compound & symmetry & case & functional & remark & result \\
\hline
silver zinc phosphate & #82 & (100) surface plane, slab thickness = 12.8 Å & HSE06 hybrid DFT & - & average nearest-neighbor distance 1.699 Å; z$_{max}$ − z$_{min}$ of the slab's atomic positions 12.32 Å; minimum nearest-neighbour distance 1.498 Å \\
La2AsSb & P63/mmc & (11-20) surface, 8.8 Å film & r2SCAN meta-GGA & - & average nearest-neighbor distance 3.005 Å; z$_{max}$ − z$_{min}$ of the slab's atomic positions 6.687 Å; minimum nearest-neighbour distance 2.939 Å \\
Au$_{4}$Ag$_{3}$ & #71 & (110) surface plane, slab thickness = 11.7 Å & r2SCAN meta-GGA & - & average nearest-neighbor distance 2.881 Å; z$_{max}$ − z$_{min}$ of the slab's atomic positions 9.542 Å; minimum nearest-neighbour distance 2.861 Å \\
rock-salt cerium antimonide & - & (110) surface plane, slab thickness = 6.6 Å & DFT (PBEsol) & - & average nearest-neighbor distance 3.096 Å; z$_{max}$ − z$_{min}$ of the slab's atomic positions 4.468 Å; minimum nearest-neighbour distance 3.059 Å \\
TaNb$_{6}$Mo$_{2}$ & #12 & (001) surface plane, slab thickness = 9.2 Å & r2SCAN meta-GGA & - & average nearest-neighbor distance 2.699 Å; z$_{max}$ − z$_{min}$ of the slab's atomic positions 7.755 Å; minimum nearest-neighbour distance 2.593 Å \\
BeCd$_{3}$S$_{2}$Te$_{2}$ & #160 & (11-20) surface plane, slab thickness = 6.3 Å & HSE06 hybrid DFT & - & average nearest-neighbor distance 2.404 Å; z$_{max}$ − z$_{min}$ of the slab's atomic positions 5.148 Å; minimum nearest-neighbour distance 1.982 Å \\
Fe$_{5}$Co$_{3}$Pd$_{2}$ & #123 & (101) surface plane, slab thickness = 10.8 Å & DFT (PBEsol) & - & average nearest-neighbor distance 2.420 Å; z$_{max}$ − z$_{min}$ of the slab's atomic positions 10.44 Å; minimum nearest-neighbour distance 2.317 Å \\
SrMg2InGe & I4mm & (100) surface, 9.1 Å film & r2SCAN meta-GGA & - & average nearest-neighbor distance 2.833 Å; z$_{max}$ − z$_{min}$ of the slab's atomic positions 6.998 Å; minimum nearest-neighbour distance 2.601 Å \\
RbSr$_{2}$TaO$_{5}$ & #71 & (010) surface plane, slab thickness = 6.2 Å & HSE06 hybrid DFT & - & average nearest-neighbor distance 2.151 Å; z$_{max}$ − z$_{min}$ of the slab's atomic positions 4.972 Å; minimum nearest-neighbour distance 1.913 Å \\
FeCo$_{3}$Ga$_{2}$ & #123 & (110) surface plane, slab thickness = 6.0 Å & DFT (PBEsol) & - & average nearest-neighbor distance 2.393 Å; z$_{max}$ − z$_{min}$ of the slab's atomic positions 4.417 Å; minimum nearest-neighbour distance 2.348 Å \\
MoMn$_{2}$Al & #225 & (110) surface plane, slab thickness = 4.1 Å & r2SCAN meta-GGA & doubtful & average nearest-neighbor distance 2.599 Å; z$_{max}$ − z$_{min}$ of the slab's atomic positions 2.460 Å; minimum nearest-neighbour distance 2.569 Å \\
ScPt$_{3}$Al$_{2}$ & #194 & (10-10) surface plane, slab thickness = 11.1 Å & r2SCAN meta-GGA & - & average nearest-neighbor distance 2.548 Å; z$_{max}$ − z$_{min}$ of the slab's atomic positions 9.675 Å; minimum nearest-neighbour distance 2.421 Å \\
ErMn$_{2}$Si$_{2}$ & #139 & (100) surface plane, slab thickness = 3.8 Å & DFT (PBEsol) & - & average nearest-neighbor distance 2.457 Å; z$_{max}$ − z$_{min}$ of the slab's atomic positions 2.378 Å; minimum nearest-neighbour distance 2.341 Å \\
HfNb$_{6}$Mo$_{2}$ & #12 & (100) surface plane, slab thickness = 9.8 Å & r2SCAN meta-GGA & - & average nearest-neighbor distance 2.706 Å; z$_{max}$ − z$_{min}$ of the slab's atomic positions 8.253 Å; minimum nearest-neighbour distance 2.509 Å \\
VNiGe & #62 & (110) surface plane, slab thickness = 4.6 Å & r2SCAN meta-GGA & - & average nearest-neighbor distance 2.295 Å; z$_{max}$ − z$_{min}$ of the slab's atomic positions 3.789 Å; minimum nearest-neighbour distance 2.232 Å \\
Rb$_{4}$IrO$_{4}$ & #87 & (100) surface plane, slab thickness = 4.1 Å & HSE06 hybrid DFT & not the ground state & average nearest-neighbor distance 2.320 Å; z$_{max}$ − z$_{min}$ of the slab's atomic positions 3.797 Å; minimum nearest-neighbour distance 1.899 Å \\
BaCuBiSe$_{3}$ & #11 & (010) surface plane, slab thickness = 6.2 Å & HSE06 hybrid DFT & - & average nearest-neighbor distance 2.640 Å; z$_{max}$ − z$_{min}$ of the slab's atomic positions 4.702 Å; minimum nearest-neighbour distance 2.375 Å \\
Cs$_{2}$SrSn$_{2}$Se$_{4}$ & #12 & (010) surface plane, slab thickness = 6.3 Å & HSE06 hybrid DFT & - & average nearest-neighbor distance 2.828 Å; z$_{max}$ − z$_{min}$ of the slab's atomic positions 4.222 Å; minimum nearest-neighbour distance 2.460 Å \\
SrCaRhGa & - & (11-20) film, ~11 Å thick, indexed on the ordered crystal's axes, outermost Ga replaced by Sn & DFT (PBEsol) & - & average nearest-neighbor distance 2.702 Å; thickness between the outermost atoms 9.302 Å; distance from a substituent to the closest unsubstituted atom of the slab 2.576 Å \\
PtPd$_{5}$ & #187 & (11-20) surface plane, slab thickness = 5.4 Å & r2SCAN meta-GGA & - & average nearest-neighbor distance 2.632 Å; z$_{max}$ − z$_{min}$ of the slab's atomic positions 4.026 Å; minimum nearest-neighbour distance 2.486 Å \\
Ho$_{2}$CF$_{2}$ & #164 & (11-20) surface plane, slab thickness = 7.2 Å & DFT (PBEsol) & - & average nearest-neighbor distance 2.247 Å; z$_{max}$ − z$_{min}$ of the slab's atomic positions 5.533 Å; minimum nearest-neighbour distance 2.185 Å \\
TiAuAl & #187 & (11-20) surface plane, slab thickness = 8.7 Å & r2SCAN meta-GGA & - & average nearest-neighbor distance 2.633 Å; z$_{max}$ − z$_{min}$ of the slab's atomic positions 6.892 Å; minimum nearest-neighbour distance 2.476 Å \\
Ti3MoPt & Cmcm & (001) surface, 4.4 Å film & r2SCAN meta-GGA & - & average nearest-neighbor distance 2.518 Å; z$_{max}$ − z$_{min}$ of the slab's atomic positions 2.085 Å; minimum nearest-neighbour distance 2.502 Å \\
SbAlTe3 & P21/m & (010) surface, 8.1 Å film & r2SCAN meta-GGA & - & average nearest-neighbor distance 2.676 Å; z$_{max}$ − z$_{min}$ of the slab's atomic positions 6.625 Å; minimum nearest-neighbour distance 2.563 Å \\